When LaSmAl (Pnma) is calculated with the free ion's multiplets, the free-ion μ_eff of the f ion at 300 K is 1.6 Bohr magnetons.